substitutional Cl on Ni sites at the (110) twin boundary of MnP-type NiSi, one solute atom per 0.68 nm² by DFT (r2SCAN) (remark: not checked against measurements; the fracture surfaces are metastable) => Δ(2γ_int) per solute atom in the Rice-Wang model, solute at its most stable site on either fracture surface (negative = embrittling) -5.63 eV, ΔW_sep per unit area with the solute on its preferred fracture surface, at the most stable site -1.33 J m-2, surface segregation energy from a substitutional site in bulk NiSi, solute at its most stable site on either fracture surface (negative if bound) -6.82 eV
Cl_Si at the (113) twin boundary in C54 TiSi₂, one solute atom per 0.72 nm², with a the shortest axis and c the longest by RPBE (remark: not checked against measurements; the fracture surfaces are metastable) => ΔW_sep per solute atom (Rice-Wang), as-cleaved solute site, negative for embrittlement -2.75 eV
tantalum at the coincidence-lattice interface between the (0001) face of Ru and the (001) face of TiN, one solute atom per 1.01 nm², matched at 16:11 surface cells, rotated by 4.3°, TiN strained by 3.1% and -0.2% by DFT (r2SCAN) (remark: this method missed its lab check; an idealized interface, with no sites tried inside the TiN) => Δ(2γ_int) per solute atom in the Rice-Wang model, solute on the Ru fracture surface (negative = embrittling) 0.09 eV, ΔW_sep (solute on the Ru fracture surface) 0.01 J m-2
Al at the (20-21)[1-210] symmetric tilt grain boundary in hcp Ru, one solute atom per 0.72 nm² by DFT-PBEsol (remark: only its sign in r2SCAN was checked against measurements) => Δ(2γ_int) per solute atom in the Rice-Wang model, solute at its most stable site on either fracture surface (negative = embrittling) -0.67 eV
Mo at the coincidence interface between Ru(0001) and bilayer graphene, one solute atom per 0.82 nm², matched at 13:16 surface cells, rotated by 13.9°, graphene strained by -1% and -1% by RPBE+D4 (remark: the same calculation in r2SCAN missed its lab check; an idealized interface, with no sites tried inside the graphene) => Δ(2γ_int) per solute atom in the Rice-Wang model, solute on the Ru fracture surface (negative = embrittling) 0.06 eV
Sn at the Σ3 (111)[1-10] symmetric tilt grain boundary in bcc Mo, one solute atom per 0.69 nm² by RPBE (remark: only its sign in r2SCAN was checked against measurements) => Δ(2γ_int) per solute atom in the Rice-Wang model, solute at its most stable site on either fracture surface (negative = embrittling) -1.41 eV
H impurity at the fcc Cu Σ9[1-10](111)/(-1-15) asymmetric tilt grain boundary, one solute atom per 1.00 nm² by DFT (r2SCAN) (remark: only its sign was checked against measurements) => Δ(2γ_int) per solute atom in the Rice-Wang model, solute at its most stable site on either fracture surface (negative = embrittling) -0.64 eV, ΔW_sep per unit area with the solute on its preferred fracture surface, at the most stable site -0.10 J m-2
interstitial H at the coincidence interface of tetragonal MoSi2(110) with Si-terminated 3C-SiC(111), one solute atom per 0.71 nm², matched at 4:9 surface cells, rotated by 0.1°, SiC strained by -2% and -2.3% by RPBE (remark: the same calculation in r2SCAN missed its lab check; an idealized interface, with no sites tried inside the SiC; includes a transfer of charge that parted faces wouldn't have) => Rice-Wang change in cleavage work per impurity atom (negative when embrittling), impurity left on the SiC side of the cleaved interface -1.54 eV
palladium at the coincidence-lattice interface of copper (111) with the titanium-terminated (111) face of TiN, one solute atom per 0.66 nm², matched at 4:3 surface cells, rotated by 30°, TiN strained by -2.4% and -2.4% by DFT (r2SCAN) (remark: this method missed its lab check; an idealized interface, with no sites tried inside the TiN; the conductor would break within itself first) => Rice-Wang change in cleavage work per impurity atom (negative when embrittling), impurity left on the TiN side of the cleaved interface -0.03 eV, change in interfacial work of separation ΔW_sep per area, solute on the TiN side after fracture -0.01 J m-2
NiAl (CsCl prototype), Σ5 (210)[001] symmetric tilt grain boundary, interstitial F, one solute atom per 0.73 nm² by RPBE (remark: not checked against measurements) => ΔW_sep per solute atom (Rice-Wang), as-cleaved solute site, negative for embrittlement -2.65 eV
C at the coincidence interface of Mo(110) with N-terminated WC-type TaN(0001), one solute atom per 1.05 nm², matched at 15:14 surface cells, rotated by 0.4°, TaN strained by 1.4% and -0.7% by DFT (r2SCAN) (remark: this method missed its lab check; an idealized interface, with no sites tried inside the TaN; the fracture surfaces are metastable) => Δ(2γ_int) per solute atom in the Rice-Wang model, solute on the Mo fracture surface (negative = embrittling) 0.10 eV, ΔW_sep (solute on the Mo fracture surface) 0.02 J m-2
oxygen at the coincidence interface joining Ir(111) to bcc Ta(110), one solute atom per 0.77 nm², matched at 6:5 surface cells, rotated by 19.5°, Ta strained by 0.8% and -1.3% by RPBE (remark: the same calculation in r2SCAN missed its lab check; an idealized interface, with no sites tried inside the Ta; the conductor would break within itself first) => Δ(2γ_int) per solute atom in the Rice-Wang model, solute on the Ta fracture surface (negative = embrittling) -1.69 eV